Calculated properties

NaCr₂RhO₈ (space group C2/m)
functional: DFT-r2SCAN
mean Bader charge on sodium atoms: 0.91 e
mean Bader charge on chromium atoms: 2.18 e
mean Bader charge on rhodium atoms: 1.64 e
mean Bader charge on oxygen atoms: -0.86 e

FrCuF₄ (space group P4/mbm)
functional: DFT-r2SCAN
mean Bader charge on francium atoms: 0.96 e
mean Bader charge on copper atoms: 1.61 e
mean Bader charge on fluorine atoms: -0.64 e

YCuAgSi₂ (space group I4̄m2)
functional: DFT-r2SCAN
mean Bader charge on yttrium atoms: 1.72 e
mean Bader charge on copper atoms: -0.17 e
mean Bader charge on silver atoms: -0.55 e
mean Bader charge on silicon atoms: -0.50 e

C11H9NO2 (space group P-1)
functional: r2SCAN+rVV10
mean Bader charge on carbon atoms: 0.26 e
mean Bader charge on hydrogen atoms: 0.08 e
mean Bader charge on oxygen atoms: -1.18 e
mean Bader charge on nitrogen atoms: -1.24 e

V2PdPt9 (space group P4/mmm)
functional: DFT-r2SCAN
mean Bader charge on vanadium atoms: 1.43 e
mean Bader charge on palladium atoms: 0.11 e
mean Bader charge on platinum atoms: -0.33 e

La₂ZnSi (space group Fm3̄m)
functional: DFT-r2SCAN
mean Bader charge on lanthanum atoms: 1.23 e
mean Bader charge on zinc atoms: -0.81 e
mean Bader charge on silicon atoms: -1.65 e

Ba₆O₃NF₂ (space group C2/m)
functional: DFT-r2SCAN
mean Bader charge on barium atoms: 1.36 e
mean Bader charge on oxygen atoms: -1.49 e
mean Bader charge on nitrogen atoms: -1.89 e
mean Bader charge on fluorine atoms: -0.89 e

Ca₂Pd₄Zn₅ (space group Fmmm)
functional: DFT-r2SCAN
mean Bader charge on calcium atoms: 1.43 e
mean Bader charge on palladium atoms: -0.84 e
mean Bader charge on zinc atoms: 0.10 e

Ba2Sr3InGa5 (space group P-6m2)
functional: DFT-r2SCAN
mean Bader charge on barium atoms: 1.05 e
mean Bader charge on strontium atoms: 1.26 e
mean Bader charge on indium atoms: -2.20 e
mean Bader charge on gallium atoms: -0.74 e

PrPdSi (space group P2₁/c)
functional: DFT-r2SCAN
mean Bader charge on praseodymium atoms: 1.56 e
mean Bader charge on palladium atoms: -1.07 e
mean Bader charge on silicon atoms: -0.50 e

NbFe₂Ir (space group P4/mmm)
functional: DFT-r2SCAN
mean Bader charge on niobium atoms: 1.19 e
mean Bader charge on iron atoms: 0.10 e
mean Bader charge on iridium atoms: -1.39 e

MgIrF6 (space group P312)
functional: DFT-r2SCAN
mean Bader charge on magnesium atoms: 1.81 e
mean Bader charge on iridium atoms: 2.21 e
mean Bader charge on fluorine atoms: -0.67 e

C₈H₁₇B₁₀NO (space group P2₁)
functional: r2SCAN+rVV10
mean Bader charge on carbon atoms: -0.27 e
mean Bader charge on hydrogen atoms: -0.29 e
mean Bader charge on boron atoms: 0.95 e
mean Bader charge on oxygen atoms: -1.19 e
mean Bader charge on nitrogen atoms: -1.32 e

CaIrN (space group P4₂/mmc)
functional: DFT-r2SCAN
mean Bader charge on calcium atoms: 1.48 e
mean Bader charge on iridium atoms: -0.14 e
mean Bader charge on nitrogen atoms: -1.34 e

CaBi₂Sb (space group P4/mmm)
functional: r2SCAN+rVV10
mean Bader charge on calcium atoms: 1.38 e
mean Bader charge on bismuth atoms: -0.32 e
mean Bader charge on antimony atoms: -0.73 e

Ba₂SiS₄ (barium thiosilicate) (space group Pnma)
functional: r2SCAN+rVV10
mean Bader charge on barium atoms: 1.53 e
mean Bader charge on silicon atoms: 2.73 e
mean Bader charge on sulfur atoms: -1.45 e

LaRhAsO (space group P4/nmm)
functional: DFT-r2SCAN
mean Bader charge on lanthanum atoms: 2.00 e
mean Bader charge on rhodium atoms: -0.29 e
mean Bader charge on arsenic atoms: -0.36 e
mean Bader charge on oxygen atoms: -1.35 e

stibivanite (VSb2O5) (space group C2/c)
functional: r2SCAN+U
mean Bader charge on vanadium atoms: 2.09 e
mean Bader charge on antimony atoms: 1.97 e
mean Bader charge on oxygen atoms: -1.21 e

CaY2Pt3 (space group P4/mmm)
functional: DFT-r2SCAN
mean Bader charge on calcium atoms: 1.38 e
mean Bader charge on yttrium atoms: 1.76 e
mean Bader charge on platinum atoms: -1.63 e

Cd4Te3S (space group Pmm2)
functional: r2SCAN+rVV10
mean Bader charge on cadmium atoms: 0.69 e
mean Bader charge on tellurium atoms: -0.61 e
mean Bader charge on sulfur atoms: -0.93 e

CrB-type zirconium monosilicide
functional: DFT-r2SCAN
mean Bader charge on zirconium atoms: 1.32 e
mean Bader charge on silicon atoms: -1.32 e

Cu₅Zn₅Ga₂ (space group R3̄m)
functional: DFT-r2SCAN
mean Bader charge on copper atoms: -0.20 e
mean Bader charge on zinc atoms: 0.21 e
mean Bader charge on gallium atoms: -0.02 e

Sr₂MgAu₂ (space group Immm)
functional: DFT-r2SCAN
mean Bader charge on strontium atoms: 1.32 e
mean Bader charge on magnesium atoms: 1.06 e
mean Bader charge on gold atoms: -1.85 e

ZrAs₂ (zirconium diarsenide) (space group P4/nmm)
functional: DFT-r2SCAN
mean Bader charge on zirconium atoms: 1.72 e
mean Bader charge on arsenic atoms: -0.86 e